Calculated properties

Compound  System  Method  Remark  Result
B-substituted SiGe (F-43m, Si-site dopant fraction 6.25%, dopant concentration 1.5×10²¹ cm⁻³)  ordered alloy, neutral dopants in a periodic supercell, undoped r2SCAN lattice parameters, without SOC  LAK on r2SCAN geometries  not checked against measurements  dopant scattering potential for holes (rms matrix element times cell volume, between states 0.80 Å⁻¹ apart and 0.36 eV from the band edge) 5 eV Å³
2H-MoSe2 (P63/mmc) with a substitutional As_Se density of 5.0×10²⁰ cm⁻³ (1.56% of the Se sublattice)  neutral dopants periodically arranged in the layered bulk, cell fixed to the undoped r2SCAN+rVV10 one, spin-orbit interaction omitted  LAK on r2SCAN+rVV10 geometries  not checked against measurements  dopant scattering potential for holes (rms matrix element times cell volume, between states 0.95 Å⁻¹ apart and 0.30 eV from the band edge) 3 eV Å³
Si3Ge (P-4m2) doped with aluminum to 1.9×10²⁰ cm⁻³ (1.56% of the germanium sites)  ordered alloy, neutral dopants in a periodic supercell, undoped r2SCAN lattice parameters, without SOC  r2SCAN  not checked against measurements  dopant scattering potential for holes (rms matrix element times cell volume, between states 0.40 Å⁻¹ apart and 0.08 eV from the band edge) 200 eV Å³
Ge (Fd-3m) with In on 1.56% of the Ge sites (6.8×10²⁰ cm⁻³)  periodic array of neutral dopants, at the undoped r2SCAN lattice, no spin-orbit coupling, conduction band edge taken at L  r2SCAN  not checked against measurements  dopant scattering potential for holes (rms matrix element times cell volume, between states 0.55 Å⁻¹ apart and 0.38 eV from the band edge) 93 eV Å³
4H-SiC (P63mc) with Al on 2.78% of the Si sites (1.3×10²¹ cm⁻³)  periodic array of neutral dopants, site beside 4 C (hexagonal), at the undoped r2SCAN lattice, site symmetry 3m, no spin-orbit coupling  HSE06 on r2SCAN geometries  not checked against measurements; another form is close in energy, and other methods may prefer it  dopant scattering potential for holes (rms matrix element times cell volume, between states 0.79 Å⁻¹ apart and 0.27 eV from the band edge) 78 eV Å³
Si-substituted InAs (F-43m, As-site dopant fraction 6.25%, dopant concentration 1.1×10²¹ cm⁻³)  periodically repeated neutral impurity, at the pure host's r2SCAN+rVV10 lattice constants, SOC not included  LAK on r2SCAN geometries  not checked against measurements  dopant scattering potential for holes (rms matrix element times cell volume, between states 0.73 Å⁻¹ apart and 0.26 eV from the band edge) 100 eV Å³
Si3Ge (P-4m2) doped with aluminum to 3.8×10²⁰ cm⁻³ (1.04% of the silicon sites)  ordered alloy, periodic array of neutral dopants, site beside 2 Si and 2 Ge, at the undoped r2SCAN lattice, site symmetry mm2, no spin-orbit coupling  LAK on r2SCAN geometries  not checked against measurements; another form is close in energy, and other methods may prefer it  dopant scattering potential for holes (rms matrix element times cell volume, between states 0.49 Å⁻¹ apart and 0.25 eV from the band edge) 59 eV Å³
InAs (F-43m) with Mg replacing 3.7% of the In atoms (6.6×10²⁰ cm⁻³)  periodically repeated neutral impurity, at the pure host's r2SCAN+rVV10 lattice constants, SOC not included  HSE06 on r2SCAN geometries  not checked against measurements  dopant scattering potential for holes (rms matrix element times cell volume, between states 0.60 Å⁻¹ apart and 0.28 eV from the band edge) 6 eV Å³
Al-doped 3C-SiC (F-43m, 7.6×10²⁰ cm⁻³, 1.56% of C sites substituted)  periodic charge-neutral doping, pristine r2SCAN lattice constants, SOC not included  TASK on r2SCAN geometries  not checked against measurements  dopant scattering potential for holes (rms matrix element times cell volume, between states 0.62 Å⁻¹ apart and 0.14 eV from the band edge) 25 eV Å³
InAs (F-43m) with Be replacing 3.7% of the In atoms (6.6×10²⁰ cm⁻³)  periodically repeated neutral impurity, at the pure host's r2SCAN+rVV10 lattice constants, SOC not included  LAK on r2SCAN geometries  not checked against measurements  dopant scattering potential for holes (rms matrix element times cell volume, between states 0.60 Å⁻¹ apart and 0.28 eV from the band edge) 5 eV Å³
Ge-substituted InAs (F-43m, As-site dopant fraction 6.25%, dopant concentration 1.1×10²¹ cm⁻³)  periodically repeated neutral impurity, at the pure host's r2SCAN+rVV10 lattice constants, SOC not included  HSE06 on r2SCAN geometries  not checked against measurements  dopant scattering potential for holes (rms matrix element times cell volume, between states 0.73 Å⁻¹ apart and 0.26 eV from the band edge) 120 eV Å³
2H-MoSe2 (P63/mmc) with a substitutional As_Se density of 3.2×10²⁰ cm⁻³ (1% of the Se sublattice)  neutral dopants periodically arranged in the layered bulk, cell fixed to the undoped r2SCAN+rVV10 one, spin-orbit interaction omitted  LAK on r2SCAN+rVV10 geometries  not checked against measurements  dopant scattering potential for holes (rms matrix element times cell volume, between states 0.44 Å⁻¹ apart and 0.25 eV from the band edge) 130 eV Å³
Al-substituted SiGe (F-43m, Si-site dopant fraction 6.25%, dopant concentration 1.5×10²¹ cm⁻³)  ordered alloy, neutral dopants in a periodic supercell, undoped r2SCAN lattice parameters, without SOC  LAK on r2SCAN geometries  not checked against measurements  dopant scattering potential for holes (rms matrix element times cell volume, between states 0.80 Å⁻¹ apart and 0.36 eV from the band edge) 92 eV Å³
Ta-doped 2H-MoS2 (P63/mmc, 12.5% of Mo sites substituted, 2.3×10²¹ cm⁻³)  neutral dopants periodically arranged in the layered bulk, cell fixed to the undoped r2SCAN+rVV10 one, spin-orbit interaction omitted  TASK on r2SCAN+rVV10 geometries  not checked against measurements  dopant scattering potential for holes (rms matrix element times cell volume, between states 1.14 Å⁻¹ apart and 0.90 eV from the band edge) 70 eV Å³
GaN (space group P63mc) doped with 2.7×10²¹ cm⁻³ Zn (6.25% of the Ga sublattice)  periodic charge-neutral doping, pristine r2SCAN lattice constants, SOC not included  TASK on r2SCAN geometries  not checked against measurements  dopant scattering potential for holes (rms matrix element times cell volume, between states 0.61 Å⁻¹ apart and 0.17 eV from the band edge) 40 eV Å³
2H-MoTe2 (P63/mmc) with a substitutional Nb_Mo density of 4.1×10²⁰ cm⁻³ (3.12% of the Mo sublattice)  neutral dopants periodically arranged in the layered bulk, cell fixed to the undoped r2SCAN+rVV10 one, spin-orbit interaction omitted  LAK on r2SCAN+rVV10 geometries  not checked against measurements  dopant scattering potential for holes (rms matrix element times cell volume, between states 0.89 Å⁻¹ apart and 0.13 eV from the band edge) 34 eV Å³
InAs (F-43m) with Be replacing 1.56% of the In atoms (2.8×10²⁰ cm⁻³)  periodically repeated neutral impurity, at the pure host's r2SCAN+rVV10 lattice constants, SOC not included  r2SCAN  not checked against measurements  dopant scattering potential for holes (rms matrix element times cell volume, between states 0.45 Å⁻¹ apart and 0.17 eV from the band edge) 16 eV Å³
GaAs (F-43m) with Si replacing 3.7% of the As atoms (8.1×10²⁰ cm⁻³)  periodic charge-neutral doping, pristine r2SCAN lattice constants, SOC not included  TASK on r2SCAN geometries  not checked against measurements  dopant scattering potential for holes (rms matrix element times cell volume, between states 0.64 Å⁻¹ apart and 0.34 eV from the band edge) 47 eV Å³
GaAs (F-43m) with Zn replacing 1.56% of the Ga atoms (3.4×10²⁰ cm⁻³)  periodic charge-neutral doping, pristine r2SCAN lattice constants, SOC not included  TASK on r2SCAN geometries  not checked against measurements  dopant scattering potential for holes (rms matrix element times cell volume, between states 0.48 Å⁻¹ apart and 0.20 eV from the band edge) 45 eV Å³
heavily gallium-doped germanium (Fd-3m, 3.12% of sites substituted, 1.4×10²¹ cm⁻³)  regularly spaced neutral dopants, constrained to the pristine r2SCAN cell, no SO coupling, CBM assigned to the L point  HSE06 on r2SCAN geometries  not checked against measurements  dopant scattering potential for holes (rms matrix element times cell volume, between states 0.78 Å⁻¹ apart and 0.40 eV from the band edge) 73 eV Å³
B-doped Si (Fd-3m, 7.7×10²⁰ cm⁻³, 1.56 at.% substitutional B)  periodic charge-neutral doping, pristine r2SCAN lattice constants, SOC not included  LAK on r2SCAN geometries  not checked against measurements  dopant scattering potential for holes (rms matrix element times cell volume, between states 0.58 Å⁻¹ apart and 0.29 eV from the band edge) 31 eV Å³
Ga-doped Ge (Fd-3m, 3.4×10²⁰ cm⁻³, 0.781 at.% substitutional Ga)  regularly spaced neutral dopants, constrained to the pristine r2SCAN cell, no SO coupling, CBM assigned to the L point  TASK on r2SCAN geometries  not checked against measurements  dopant scattering potential for holes (rms matrix element times cell volume, between states 0.48 Å⁻¹ apart and 0.28 eV from the band edge) 50 eV Å³
Si3Ge:Al (P-4m2, 12.5% of Ge sites, [Al] = 1.5×10²¹ cm⁻³)  ordered alloy, neutral dopants in a periodic supercell, undoped r2SCAN lattice parameters, without SOC  HSE06 on r2SCAN geometries  not checked against measurements  dopant scattering potential for holes (rms matrix element times cell volume, between states 0.81 Å⁻¹ apart and 0.34 eV from the band edge) 93 eV Å³
2H-MoS2 (P63/mmc) with a substitutional Ta_Mo density of 7.7×10²⁰ cm⁻³ (4.17% of the Mo sublattice)  neutral dopants periodically arranged in the layered bulk, cell fixed to the undoped r2SCAN+rVV10 one, spin-orbit interaction omitted  HSE06 on r2SCAN+rVV10 geometries  not checked against measurements  dopant scattering potential for holes (rms matrix element times cell volume, between states 0.66 Å⁻¹ apart and 0.62 eV from the band edge) 110 eV Å³